Computed values

* 4H-SiC in No. 186, (Mg(Si)–O(i)) defect complex, 4H polytype, charge +1, spin 1/2, on the quasi-cubic site of Si, about C1 symmetry, nucleus: Si with 4 C at 1.86 to 1.88 Å, 1.86 Å from the atom with the most spin, the lower in isotropic coupling's size of 2 such: PBEsol on HSE06 geometries net spin within the atom's Voronoi cell 0.008 electrons
* monoclinic HfO2 in P21/c, Nb on Hf's site next to S on O's site, charge 0, spin 1/2, on the O site with 3 Hf at a mean 2.08 Å, about C1 symmetry, nucleus: Hf with 7 O at 2.04 to 2.23 Å, 3.49 Å from the atom with the most spin: r²SCAN on HSE06 geometries net spin within the atom's Voronoi cell 0.005 electrons